When a W atom (bonded to 6 Cl, and to Ir of the surface) of intact adsorbed WCl6 on clean Ir(111) (surface coverage 0.98 nm⁻²) is calculated with r2SCAN ΔSCF on r2SCAN+rVV10 geometries (remark: not checked against measurements; at best metastable, as a reacted form is lower; less sure for a transition metal in a compound), the XPS chemical shift of W 4f7/2 vs. W bonded to 6 Cl in WCl6(g) (adsorbate-free surface work function added) is -4.46 eV, the tungsten 4f7/2 chemical shift (initial-state part, relative to tungsten bonded to 6 Cl in WCl6 vapour, after adding the work function of the surface without adsorbates) is -1.53 eV and the final-state (FS) term of the W 4f7/2 CLS (ref. W bound to 6 Cl in WCl6 gas, adsorbate-free surface WF added) is -2.93 eV.
When an In atom (neighbours O at 2.07, 2.09, 2.11, 2.14 and 2.15 Å; nearest metal In at 2.96 Å; 2.2 Å from the defect) at an O vacancy (charge +2; the missing O was bonded to 4 In; nearest metals In at 2.2 Å, In at 2.5 Å, In at 2.5 Å, In at 2.6 Å and In at 3.1 Å) in amorphous In-Ga-Zn oxide (In:Ga:Zn = 4:1:1) is calculated with r2SCAN meta-GGA (remark: such values missed their lab check, which had only other elements; a learned potential made the glass), the ¹¹⁵In nuclear quadrupole coupling constant (C_Q) is 177 MHz and the η (EFG) is 0.78.
We ran r2SCAN on r2SCAN+rVV10 geometries on a C atom (bonded to O and Co; C-O 1.14 Å, C-Co 1.78 Å; one of 3 alike) of intact adsorbed dicobalt hexacarbonyl tert-butylacetylene on pristine α-Al2O3(0001) (surface coverage 0.73 nm⁻²) (remark: a bond of the surface opens) and found that its C Bader charge (ground state) is 1.02 e.
When a Si atom (bonded to 4 I, and to Si of the surface) of intact adsorbed SiI4 on CoSi2(111) without adsorbates, its outer trilayer consisting of one Co plane between two Si planes (surface coverage 0.91 nm⁻²) is calculated with RPBE ΔSCF on r2SCAN+rVV10 geometries (remark: not checked against measurements; at best metastable, as a reacted form is lower), the XPS chemical shift of Si 2p3/2 vs. Si bonded to 4 I in SiI4(g) (adsorbate-free surface work function added) is -2.62 eV.